Compound	Space group	Theory	Elastic constant (C46) [GPa]
monoclinic Cu2SiS3	Cc	r2SCAN meta-GGA	-1.9